When the reaction HfCp(NMe2)3 → C11H22HfN3* + H* (by C-H scission; HfCp(NMe2)3 = (cyclopentadienyl)tris(dimethylamido)hafnium) at a full inhibitor layer of aniline (bound by aniline → C6H6N* + ½ H2; 2.7 per nm²), less one molecule per cell, on bare W(110) slab (simulation cell cross-section 1.48 nm²) is calculated with rev-vdW-DF2//r2SCAN+rVV10 (remark: not checked against measurements; an unconfirmed saddle; its electronic state is in doubt), the transition-state energy relative to the adsorbed state is 0.31 eV.

We ran transition-state theory on r2SCAN+rVV10 on the reaction O-H* + Mn(iPr-amd)2 → O-Mn(iPr-amd)* + HiPr-amd (Mn(iPr-amd)2 = bis(N,N'-diisopropylacetamidinato)manganese) on amorphous SiO2 surface bearing 4.1 OH groups per nm² (cell footprint 1.45 nm², gas pressure set to 10 Pa) (remark: this method missed its lab check on sticking probabilities; an upper limit; no saddle was found; one patch of a glass that a learned potential made; the slab has a lower form) and found that its log10(net TOF / s⁻¹) at 150 °C, without competing reactions is 4.1, its log10(net TOF / s⁻¹) at 250 °C, without competing reactions is 4.1, its log10(net TOF / s⁻¹) at 350 °C, without competing reactions is 4.1 and its log10(net TOF / s⁻¹) at 450 °C, without competing reactions is 4.0.

When the reaction C6H9* + H2 → BuCCH + H* at a full inhibitor layer of 1-hexyne (bound by BuCCH → C6H9* + ½ H2; 6.3 per nm²) on bare Ru(0001) slab (simulation cell cross-section 1.57 nm²) is calculated with r2SCAN+rVV10 (remark: this method missed its lab check on layers' densities and losses), the reaction energy from the separated reactants to the adsorbed products is -0.36 eV, the reaction energy including product desorption, relative to the separated reactants is 1.53 eV and the product desorption energy is 1.89 eV.

We ran transition-state theory on ωB97M-V//r2SCAN+rVV10 on HfCl4 adsorbed on a full inhibitor layer of (3-aminopropyl)triethoxysilane (bound by APTES → SiC9H22NO3* + H*; 1.7 per nm²), less one molecule per cell, on amorphous Si3N4 surface with 4.3 NH2 nm⁻² and 4.3 NH nm⁻² (cell footprint 1.16 nm², gas pressure set to 10 Pa) (remark: not checked against measurements; one patch of a glass that a learned potential made; the slab has a lower form; with estimated vibrations) and found that its base-10 logarithm of the equilibrium fractional coverage of the intact adsorbate at 250 °C, without reactions is 0.0.

We ran transition-state theory on rev-vdW-DF2//r2SCAN+rVV10 on MoOCl4 adsorbed on Si(110), with one H on each top Si atom (1.25 nm² cell, gas at 10 Pa) (remark: not checked against measurements; an electron probably moves on adsorption) and found that its base-10 logarithm of the equilibrium fractional coverage of the intact adsorbate at 250 °C, without reactions is -7.4.

We ran transition-state theory on rev-vdW-DF2//r2SCAN+rVV10 on the reaction O-[C3H9Si]* + ZrCl4 → O-ZrCl3* + [C3H9Si]Cl at a full inhibitor layer of (dimethylamino)trimethylsilane (bound by SiMe3(NMe2) + H* → SiC3H9* + C2H7N; 2.5 per nm²), less one molecule per cell, on amorphous HfO2 with 6.7 OH per nm² (1.19 nm² cell, gas at 10 Pa) (remark: not checked against measurements; one patch of a glass that a learned potential made; with estimated vibrations) and found that its log10 of the first-order rate constant for reaction of the adsorbed species, in s⁻¹, at 250 °C is -6.9.

When the reaction [C2H5S2]* + Ru(tmm)(CO)3 → [C2H5S2]Ru(tmm)(CO)2* + CO (Ru(tmm)(CO)3 = tricarbonyl(trimethylenemethane)ruthenium) at a full inhibitor layer of 1,2-ethanedithiol (bound by ethanedithiol → C2H5S2* + ½ H2; 3.4 per nm²), less one molecule per cell, on clean TiN(100) (cell footprint 1.78 nm², gas pressure set to 10 Pa) is calculated with transition-state theory on rev-vdW-DF2//r2SCAN+rVV10 (remark: not checked against measurements; a higher saddle may lie on the way; an unconfirmed saddle; the reference layer relaxed to a lower form; with estimated vibrations), the Arrhenius activation energy E_a with the adsorbed state as initial state, T = 250 °C is 1.74 eV, the log10 of the first-order rate constant for reaction of the adsorbed species, in s⁻¹, at 250 °C is -3.7 and the log10 γ (γ = reaction probability per collision) at 250 °C is -16.0.

When the reaction O-H* + WOCl4 → O-WOCl3* + HCl at a full inhibitor layer of (dimethylamino)trimethylsilane (bound by SiMe3(NMe2) + H* → SiC3H9* + C2H7N; 2.7 per nm²) on amorphous Al2O3 surface bearing 7.2 OH groups per nm² (cell footprint 1.11 nm², gas pressure set to 10 Pa) is calculated with transition-state theory on rev-vdW-DF2//r2SCAN+rVV10 (remark: not checked against measurements; one patch of a glass that a learned potential made; the slab has a lower form; with estimated vibrations), the Arrhenius activation energy E_a with the adsorbed state as initial state, T = 400 °C is 1.20 eV, the log10 of the first-order rate constant for reaction of the adsorbed species, in s⁻¹, at 400 °C is 3.0, the log10 of the reverse rate constant in s⁻¹ at 400 °C is 10.2 and the log10 γ (γ = reaction probability per collision) at 400 °C is -10.5.

When the reaction [C2H5S]* + Ru(EtCp)2 → EtCp* + [C2H5S]Ru(EtCp) (Ru(EtCp)2 = bis(ethylcyclopentadienyl)ruthenium) at a full inhibitor layer of ethanethiol (bound by EtSH → C2H5S* + ½ H2; 6.1 per nm²) on bare Cu(111) slab (cell footprint 1.48 nm², gas pressure set to 10 Pa) is calculated with transition-state theory on rev-vdW-DF2//r2SCAN+rVV10 (remark: not checked against measurements; a higher saddle may lie on the way; a surface atom is drawn up, over an unknown barrier; an inhibitor lifts off the surface, over an unknown barrier; from a constrained structure, not a true saddle; with estimated vibrations), the log10(net TOF / s⁻¹) at 150 °C, without competing reactions is -42.3, the log10(net TOF / s⁻¹) at 250 °C, without competing reactions is -33.9 and the log10(net TOF / s⁻¹) at 350 °C, without competing reactions is -28.4.

When tris(tert-butoxy)(hydroxy)silane adsorbed on a full inhibitor layer of aniline (bound by aniline → C6H6N* + ½ H2; 2.6 per nm²), less one molecule per cell, on bare Mo(110) slab (simulation cell cross-section 1.54 nm²) is calculated with rev-vdW-DF2//r2SCAN+rVV10 (remark: not checked against measurements), the E_ads of the molecule (negative = bound) is -1.23 eV.